First-principles data

| formula | symmetry | case | theory | result |
|---|---|---|---|---|
| boron monoselenide | Fmm2 | two-dimensional crystal, 3-layer-thick film | LDA | electron affinity 3.43 eV |
| Au1 La2 Si2 Zn1 (11-20) surface | P-6m2 | slab thickness = 6.4 Å | r2SCAN+SOC | density of states within about 0.2 eV of the Fermi level 0.514 states/eV per atom |
| Ga1 Sc1 Y1 | P4/nmm | Sr_Y defect, substituted fraction x = 1/8 | HSE06 | density of states within about 0.4 eV of the Fermi level 0.773 states/eV per atom |
| Na2 S4 Sb1 Sc1 | P2/m | - | MACE-MPA-0+D3(BJ) (machine-learned potential) | formation energy -1.34 eV/atom |